When the complex formed by Sn at the Si position and a missing O atom (Sn(Si)–v(O)) in alpha-quartz O2Si (lowest-energy structure taken separately for each charge) is calculated with HSE (remark: not checked against measurements), the change in formation energy at a hydrostatic volume change of -1.5% (charge 0) is 10 meV, the change in formation energy at a hydrostatic volume change of +1.5% (charge 0) is -9 meV, the change in formation energy at -2% biaxial strain in the (001) plane (charge 0) is 12 meV, the change in formation energy at +2% biaxial strain in the (001) plane (charge 0) is -15 meV, the change in formation energy at -1% strain under uniaxial stress along [100] in the most favourable orientation (charge 0) is -3 meV and the change in formation energy at +1% strain under uniaxial stress along [100] in the most favourable orientation (charge 0) is -20 meV. We ran HSE on the complex formed by a substitutional Ga dopant and a substitutional Sn dopant (Ga(Si)–Sn(Si)) in diamond cubic Si (Fd-3m, No. 227) (lowest-energy structure taken separately for each charge) (remark: a charge isn't stable at this strain) and found that its change in formation energy at a hydrostatic volume change of -1.5% (charge +1, Fermi level at the valence band top) is 142 meV, its change in formation energy at a hydrostatic volume change of +1.5% (charge +1, Fermi level at the valence band top) is -140 meV, its change in formation energy at -2% biaxial strain in the (001) plane in the most favourable orientation (charge +1, Fermi level at the valence band top) is 205 meV, its change in formation energy at +2% biaxial strain in the (001) plane in the most favourable orientation (charge +1, Fermi level at the valence band top) is -162 meV, its change in formation energy at -1% strain under uniaxial stress along [110] in the most favourable orientation (charge +1, Fermi level at the valence band top) is 44 meV and its change in formation energy at +1% strain under uniaxial stress along [110] in the most favourable orientation (charge +1, Fermi level at the valence band top) is -66 meV. We ran HSE on the complex formed by Mg at the Ga position and Si at the Ga position (Mg(Ga)–Si(Ga)) in monoclinic Ga2O3 (lowest-energy structure taken separately for each charge) (remark: the supercell may bias an open shell's anisotropy; not checked against measurements) and found that its change in formation energy at a hydrostatic volume change of -1.5% (charge +1, Fermi level at the valence band top) is -14 meV, its change in formation energy at a hydrostatic volume change of +1.5% (charge +1, Fermi level at the valence band top) is 7 meV, its change in formation energy at -2% biaxial strain in the (001) plane (charge +1, Fermi level at the valence band top) is -8 meV, its change in formation energy at +2% biaxial strain in the (001) plane (charge +1, Fermi level at the valence band top) is 86 meV, its change in formation energy at -1% strain under uniaxial stress along [100] (charge +1, Fermi level at the valence band top) is 7 meV and its change in formation energy at +1% strain under uniaxial stress along [100] (charge +1, Fermi level at the valence band top) is -6 meV. When Ga on In's site next to interstitial F in bixbyite In2O3 (Ia-3) (in its lowest form at each charge) is calculated with HSE (remark: the supercell may bias an open shell's anisotropy; not checked against measurements), the change in formation energy at a hydrostatic volume change of -1.5% (charge 0) is -5 meV, the change in formation energy at a hydrostatic volume change of +1.5% (charge 0) is 2 meV, the change in formation energy at -2% biaxial strain in the (001) plane in the most favourable orientation (charge 0) is -31 meV, the change in formation energy at +2% biaxial strain in the (001) plane in the most favourable orientation (charge 0) is -32 meV, the change in formation energy at -1% strain under uniaxial stress along [110] in the most favourable orientation (charge 0) is -41 meV and the change in formation energy at +1% strain under uniaxial stress along [110] in the most favourable orientation (charge 0) is -55 meV. When a substitutional Fe dopant (Fe(C)) in cubic diamond (C) (lowest-energy structure taken separately for each charge) is calculated with HSE, the change in formation energy at a hydrostatic volume change of -1.5% (charge -1, Fermi level at the valence band top) is 382 meV, the change in formation energy at a hydrostatic volume change of +1.5% (charge -1, Fermi level at the valence band top) is -375 meV, the change in formation energy at -2% biaxial strain in the (001) plane in the most favourable orientation (charge -1, Fermi level at the valence band top) is 629 meV, the change in formation energy at +2% biaxial strain in the (001) plane in the most favourable orientation (charge -1, Fermi level at the valence band top) is -1268 meV and the change in formation energy at -1% strain under uniaxial stress along [110] in the most favourable orientation (charge -1, Fermi level at the valence band top) is 126 meV. We ran HSE on the complex formed by S at the N position and the F interstitial (S(N)–F(i)) in wurtzite GaN (lowest-energy structure taken separately for each charge) (remark: not checked against measurements) and found that its change in formation energy at a hydrostatic volume change of -1.5% (charge 0) is 374 meV, its change in formation energy at a hydrostatic volume change of +1.5% (charge 0) is -362 meV, its change in formation energy at -2% biaxial strain in the (001) plane (charge 0) is 733 meV, its change in formation energy at +2% biaxial strain in the (001) plane (charge 0) is -698 meV, its change in formation energy at -1% strain under uniaxial stress along [100] in the most favourable orientation (charge 0) is 111 meV and its change in formation energy at +1% strain under uniaxial stress along [100] in the most favourable orientation (charge 0) is -126 meV. When the complex formed by antisite Ga on the As sublattice and Te at the As position (Ga(As)–Te(As)) in zinc blende AsGa (F-43m, No. 216) (lowest-energy structure taken separately for each charge) is calculated with HSE (remark: the spin is unsure), the change in formation energy at a hydrostatic volume change of -1.5% (charge +1, Fermi level at the valence band top) is 146 meV, the change in formation energy at a hydrostatic volume change of +1.5% (charge +1, Fermi level at the valence band top) is -148 meV, the change in formation energy at +2% biaxial strain in the (001) plane in the most favourable orientation (charge +1, Fermi level at the valence band top) is -146 meV, the change in formation energy at -1% strain under uniaxial stress along [110] in the most favourable orientation (charge +1, Fermi level at the valence band top) is 44 meV and the change in formation energy at +1% strain under uniaxial stress along [110] in the most favourable orientation (charge +1, Fermi level at the valence band top) is -47 meV.